First-principles data

- H at an interstitial site in amorphous In-W oxide (In:W = 5:1 at. ratio), mean value over the sites: DFT-HSE06 (remark: a learned potential made the glass; not checked against measurements; leaves out levels buried in the valence band, so may be too shallow) filled Kohn-Sham defect level relative to the conduction band minimum (charge -1, as a hydroxyl beside two trapped electrons) -1.39 eV
- an O vacancy holding one H in amorphous In-Si oxide (In:Si = 14:1), mean over sites: HSE06 (relaxed in HSE06) (remark: a learned potential made the glass; not checked against measurements; leaves out levels buried in the valence band, so may be too shallow; some of its traps are shallow in r2SCAN, and may ionise in a larger cell) filled Kohn-Sham defect level relative to the conduction band minimum (charge -1) -0.62 eV
- V_O in a-Sn-Zn-O (Sn:Zn = 2:1), mean value over the sites: DD-PBE0 (remark: a learned potential made the glass; leaves out levels buried in the valence band, so may be too shallow; some of its traps are shallow in r2SCAN, and may ionise in a larger cell) filled Kohn-Sham defect level relative to the conduction band minimum (charge 0) -1.70 eV
- an O vacancy in amorphous In2O3 (in cells of 150 atoms), mean over sites: DD-PBE0 (remark: a learned potential made the glass; leaves out levels buried in the valence band, so may be too shallow; some of its traps are shallow in r2SCAN, and may ionise in a larger cell) filled Kohn-Sham defect level relative to the conduction band minimum (charge 0) -1.17 eV
- V_O in a-In-Sn-O (In:Sn = 5:1), mean value over the sites: HSE06 (relaxed in HSE06) (remark: a learned potential made the glass; probably too shallow; leaves out levels buried in the valence band, so may be too shallow; some of its traps are shallow in r2SCAN, and may ionise in a larger cell) filled Kohn-Sham defect level relative to the conduction band minimum (charge 0) -0.80 eV
- substitutional H on an O site in amorphous In-Ga-Sn-Zn oxide, In:Ga:Sn:Zn = 2:1:1:2, mean value over the sites: HSE06 (relaxed in HSE06) (remark: a learned potential made the glass; not checked against measurements; leaves out levels buried in the valence band, so may be too shallow; some of its traps are shallow in r2SCAN, and may ionise in a larger cell) filled Kohn-Sham defect level relative to the conduction band minimum (charge -1) -0.88 eV
- H-occupied O vacancy in amorphous In-Nb oxide with In:Nb = 5:1, mean value over the sites: DFT-r2SCAN (remark: a learned potential made the glass; not checked against measurements; leaves out levels buried in the valence band, so may be too shallow; some of its traps are shallow in r2SCAN, and may ionise in a larger cell) filled Kohn-Sham defect level relative to the conduction band minimum (charge -1) -0.41 eV